Computed values

[r²SCAN+rVV10] freestanding ZrO2 membrane with (001) faces and 4 cation layers, derived from the tetragonal P42/nmc polymorph, planes indexed using lattice constants 3.6, 3.6, 5.2 Å, after adsorption of 2 H2O on each face of the 26 Å² cell (remark: not checked against measurements; it may have no barrier to the lower form; only metastable): surface stress along the cell's 5.08 Å edge (positive if tensile) = -0.48 N/m, surface stress perpendicular to the cell's 5.08 Å edge (positive if tensile) = -0.40 N/m, magnitude of the shear surface stress along the cell's 5.08 Å edge = 1.84 N/m